ordered CdSe0.5S0.5 [Cmmm, No. 65] | MACE-MPA-0 (machine-learned potential) | energy relative to the composition-weighted average of CdSe and CdS in their P42/mnm forms 0.668 meV atom⁻¹